With DFT-r2SCAN, we obtain for Co3Ge4 [C2/m] a density of states within about 0.4 eV of the Fermi level of 0.775 states/eV per atom.
With DFT-HSE06, we obtain for Ta2Nb4As3P3 [Cm] a density of states within about 0.4 eV of the Fermi level of 0.165 states/eV per atom.
With DFT-PBEsol, we obtain for antimony replacing copper (site 2 of 3) in Cu3ZnF8 [Cm, No. 8] (1 in 9) a density of states within about 0.4 eV of the Fermi level of 0.287 states/eV per atom and a largest spin moment on one atom of 0.717 μB.
Calculations on a neutral indium antisite on the antimony site (4-fold site) in Au5Ag2In6Sb2 [P1, No. 1] (30-atom cell) with DFT-r2SCAN yield a density of states within about 0.4 eV of the Fermi level of 0.312 states/eV per atom.
With DFT-r2SCAN, we obtain for rhenium replacing silicon (4-fold site) in Pt2Si3 [P63/mmc, No. 194] (1 in 18) a density of states within about 0.4 eV of the Fermi level of 0.310 states/eV per atom.
With DFT-HSE06, we obtain for Ti2CoNi [Amm2, No. 38] a density of states within about 0.4 eV of the Fermi level of 0.482 states/eV per atom.
Calculations on CoNi2CuAl4 [R-3m] with DFT-HSE06 yield a density of states within about 0.4 eV of the Fermi level of 0.261 states/eV per atom.
With DFT (LDA), we obtain for RuAl12 [Im-3, No. 204] a density of states within about 0.4 eV of the Fermi level of 0.279 states/eV per atom.
Calculations on phosphorus replacing arsenic in Sc4SiAsS2 [P2/m, No. 10] (1 in 4) with DFT-PBEsol yield a density of states within about 0.4 eV of the Fermi level of 0.289 states/eV per atom.
Calculations on a neutral radium antisite on the calcium site in Ra2CaPtO6 [Fm-3m, No. 225] (40-atom cell) with DFT-PBEsol yield a density of states within about 0.4 eV of the Fermi level of 0.652 states/eV per atom.
With DFT-HSE06, we obtain for Ge substituting for Ga (9-fold site) in CaCo2Ga3 [Cmcm] (1 in 12) a density of states within about 0.4 eV of the Fermi level of 0.377 states/eV per atom.
Calculations on Ti5Te4 [I4/m, No. 87] with DFT-PBEsol yield a density of states within about 0.4 eV of the Fermi level of 0.827 states/eV per atom.